1. initially bare Al(111), after adsorbing 3.6 N per nm², 0.83 nm² cell: r2SCAN+rVV10 (remark: a rebuilt layer, which a real surface needn't reach; from a provisional projection) mean ICOHP of the intact Al–Al back bonds before modification, for surface Al bonded to 1 N of the added atoms -1.97 eV, back-bond strength as mean ICOHP after modification, intact Al–Al bonds of surface Al bonded to 1 added N -1.61 eV
2. dehydrated a-SiO₂ (strained, exposed Si sites, 1.4 free OH nm⁻²), C atom (in C3H9HfO3; bonded to 3 H and O; C-O 1.45 Å) of reacted Hf(OMe)4 (split into C3H9HfO3 (on O and Si) and CH3O (on Si)), adsorbed at a surface density of 0.69 × 10¹⁴ per cm²: HSE06 ΔSCF on r2SCAN+rVV10 geometries (remark: not checked against measurements; one small patch, and a learned potential made the glass; the surface is metastable, as it has a lower form; other products may be lower) C 1s XPS chemical shift from C bound to 3 H and one O in gas-phase hafnium(IV) methoxide 0.83 eV
3. the (013) twin boundary in monoclinic HfO2: r2SCAN (remark: a lower structure may exist; may depend on the cell's size) smallest Hf-Hf interatomic spacing 3.20 angstrom, Hf-O distance of closest approach 1.94 angstrom, smallest O-O interatomic spacing 2.46 angstrom
4. gas-phase dissociative electron attachment e⁻ + EtCpH → EtCp + H⁻, parent molecule: 1-ethylcyclopentadiene: PBE0-D3(BJ)//ωB97X-D3(BJ) (remark: not checked against measurements) thermochemical threshold at 0 K 2.69 eV
5. clean ruthenium (0001) surface, reaction MoO2Cl2 → MoO2Cl* + Cl* at a full inhibitor layer of aniline (bound by aniline → C6H6N* + ½ H2; 1.9 per nm²), less one molecule per cell,, 1.57 nm² supercell, gas pressure 10 Pa: transition-state theory on rev-vdW-DF2//r2SCAN+rVV10 (remark: not checked against measurements; an upper limit; with estimated vibrations) common logarithm of the net per-site reaction rate in s⁻¹ at 250 °C, competition from other reactions ignored 4.2, common logarithm of the net per-site reaction rate in s⁻¹ at 400 °C, competition from other reactions ignored 4.2, common logarithm of the net per-site reaction rate in s⁻¹ at 550 °C, competition from other reactions ignored 4.1
6. gas-phase reaction Ge(NHtBu)4 → Ge(NH2)(NHtBu)3 + Me2C=CH2: PBE0-D3(BJ) (remark: not checked against measurements) enthalpy of activation, ΔH‡, at T = 298 K for one step 259.2 kJ mol⁻¹, one-step activation entropy at 298 K and 1 bar -8 J/(mol K)
7. InGaZnO₄ in the amorphous phase, O atom (bonded to 1 In, 2 Ga and 1 Zn; 2.90 Å from the defect) at an O vacancy (charge +2; the missing O was bonded to 1 In, 1 Ga and 1 Zn; nearest metals Zn at 2.0 Å, Ga at 2.3 Å, In at 2.5 Å, Ga at 3.1 Å and Ga at 3.3 Å): r2SCAN (remark: such values missed their lab check; a learned potential made the glass) ¹⁷O C_Q -3.58 MHz, η_Q 0.61
8. fourth transition state in the aqueous cleavage of the Zr-O bond of Zr(OH)3-OZr(OH)3 (a cluster model of ZrO2) by H2PO4⁻, 3 further explicit waters, etchant at 1 mol/L, a path on which the metal first binds the new group; at this point: Zr-O breaks: ωB97M-V/SMD//B3LYP-D4 WBI of the Zr–O bond to the leaving group 0.03, IAO-derived charge of the zirconium center 1.76 e, intrinsic atomic orbital (IAO) charge of the departing oxygen -0.84 e